## a free-standing (101) film of 8 cation layers cut from polar orthorhombic (Pca21) Hf0.5Zr0.5O2, polar axis c, Hf and Zr in alternate planes, bare
one-shot HSE06 on r²SCAN+rVV10 orbitals and geometries results
remark: not checked against measurements
parent bulk phase energy with the monoclinic (P21/c) bulk set to zero: 66.1 meV per cation